Calculated properties

| compound | case | method | remark | result |
|---|---|---|---|---|
| Hf$_{0.5}$Zr$_{0.5}$O$_2$ (polar orthorhombic, No. 29) doped with Al and W on 6.25% and 3.12% of the cation sites respectively | fully relaxed at zero stress, one Zr$_{15}$Hf$_{14}$Al$_2$WO$_{64}$ special quasirandom structure, uniform switching path that exchanges the polar and spacer layers | r2SCAN+rVV10 | not checked against measurements | ΔE between final and initial polarization states, E$_{final}$ − E$_{initial}$, with dopants kept on their original sites 8.9 meV per formula unit; P$_{sp}$ (half the switching charge along c) 44.4 μC/cm2 |
| w-GaN:Sb with Sb at 16.7% of cation sites | stress-free, single Ga$_{40}$Sb$_8$N$_{48}$ special quasirandom structure, collective polarization reversal through the hexagonal-BN-like intermediate | PBEsol | not checked against measurements; an electronic state is unsure; a structure has almost no gap, so the k-mesh may be too coarse | ΔE between final and initial polarization states, E$_{final}$ − E$_{initial}$, with dopants kept on their original sites 9.8 meV per formula unit |